DFT results

With r²SCAN, we obtain for a Ga vacancy defect neighboring B at the Ga position in hexagonal GaN (charge -1, C1 symmetry, local vibrational mode: the highest of 6 found about its light atoms) a share of the mode's kinetic energy (on the defect's B) of 0.51, a share of the mode's kinetic energy (on an N 1.59 Å from the defect's B) of 0.19, a share of the mode's kinetic energy (on an N 1.68 Å from the defect's B) of 0.07, a share of the mode's kinetic energy (on an N 1.66 Å from the defect's B) of 0.07, a share of the mode's kinetic energy (on an N 1.64 Å from the defect's B) of 0.05 and an angle of the motion from the c axis (for the defect's B) of 69 degrees. Calculations on F on O's site next to Ti on Hf's site in HfSiO4 [I41/amd] (charge 0, Cs symmetry, local vibrational mode: the only one, mainly a stretch of Si-F, in a phonon gap) with r²SCAN yield a share of the mode's kinetic energy (on the defect's F) of 0.55, a share of the mode's kinetic energy (on a Si 1.65 Å from the defect's F) of 0.36 and an angle of the motion from the c axis (for the defect's F) of 63 degrees. Calculations on a H interstitial defect neighboring O at the Se position in 2H-WSe$_2$ (2H polytype, at the measured lattice, charge 0, C3v symmetry, local vibrational mode: the 3rd highest of 4) with r²SCAN yield a share of the mode's kinetic energy (on the defect's O) of 0.86, a share of the mode's kinetic energy (on the defect's H) of 0.06, a share of the mode's kinetic energy (on a W 2.19 Å from the defect's O, the highest in share of 3 such) of 0.03, a share of the mode's kinetic energy (on a W 2.19 Å from the defect's O, the 2nd highest in share of 3 such) of 0.02, a share of the mode's kinetic energy (on a W 2.19 Å from the defect's O, the 3rd highest in share of 3 such) of 0.02 and an angle of the motion from the c axis (for the defect's O) of 2 degrees. With r²SCAN, we obtain for B on Al's site next to Si on Al's site in wurtzite AlN [P63mc] (charge -1, C1 symmetry, local vibrational mode: the 2nd highest of 4, mainly a stretch of N-B, in a phonon gap) a share of the mode's kinetic energy (on the defect's B) of 0.09, a share of the mode's kinetic energy (on an Al 2.21 Å from the defect's B) of 0.07, a share of the mode's kinetic energy (on an N 1.67 Å from the defect's B, the higher in share of 2 such) of 0.06, a share of the mode's kinetic energy (on an N 1.68 Å from the defect's B) of 0.06, a share of the mode's kinetic energy (on an N 1.79 Å from the defect's Si) of 0.05 and a share of the mode's kinetic energy (on an N 1.67 Å from the defect's B, the lower in share of 2 such) of 0.04. Calculations on a H interstitial defect neighboring Zr at the Hf position in ferroelectric orthorhombic HfO$_2$ (charge -1, C1 symmetry, local vibrational mode: the 2nd highest of 3) with r²SCAN yield a share of the mode's kinetic energy (on the defect's H) of 0.97. With r²SCAN, we obtain for Si at the Zn position neighboring Li at the Zn position in zincite (ZnO) (charge +1, Cs symmetry, local vibrational mode: the 5th highest of 8 found about its light atoms, in a phonon gap) (remark: further local modes may be missing) a share of the mode's kinetic energy (on an O 1.92 Å from the defect's Li) of 0.21, a share of the mode's kinetic energy (on an O 1.93 Å from the defect's Li) of 0.20, a share of the mode's kinetic energy (on the defect's Li) of 0.13, a share of the mode's kinetic energy (on an O 1.67 Å from the defect's Si, the higher in share of 2 such) of 0.04, a share of the mode's kinetic energy (on an O 1.67 Å from the defect's Si, the lower in share of 2 such) of 0.04 and a share of the mode's kinetic energy (on an O 1.64 Å from the defect's Si) of 0.03. Calculations on Si at the In position neighboring Mg at the In position in zinc blende InP [F-43m, No. 216] (charge 0, Cs symmetry, local vibrational mode: the 10th highest of 12 found about its light atoms, in a phonon gap) with r²SCAN (remark: further local modes may be missing) yield a share of the mode's kinetic energy (on a P 2.28 Å from the defect's Si) of 0.02, a share of the mode's kinetic energy (on a nearby In) of 0.02, a share of the mode's kinetic energy (on a P 2.51 Å from the defect's Mg, the lower in share of 2 such) of 0.02 and an angle of the motion from a ⟨110⟩ direction (for the defect's Si) of 11 degrees.